Simulation summary

Task: estimate the HSE result for ZnMg₂N₂ (No. 139) (-3.6% (100) biaxial strain).
Answer: theoretical smallest direct gap 1.083 eV